Calculated properties

## AsGa, Ru atom occupying a Ga lattice site (RuGa)
DD-RSH-CAM results
remark: spin-orbit coupling matters here, and is left out; less sure for a partly filled d or f shell
(+1/0) level relative to the valence band maximum: 0.59 eV
(+1/0) level's depth below the conduction band minimum: 0.98 eV